compound & space group & case & functional & remark & result \\
\hline
CdZnGe2Bi4 & I-4 & -3% biaxial strain in the (001) plane & r2SCAN & - & density of states within about 0.2 eV of the Fermi level 0.087 states/eV per atom; energy relative to the unstrained cell 10.03 meV/atom; mean in-plane stress, positive in tension -1.669 GPa \\
trigonal Al$_2$Pt$_2$CaMg & P-3m1, No. 164 & - & HSE06 & doubtful: it includes the strain energy of another functional's geometry & energy of formation -0.97 eV per atom \\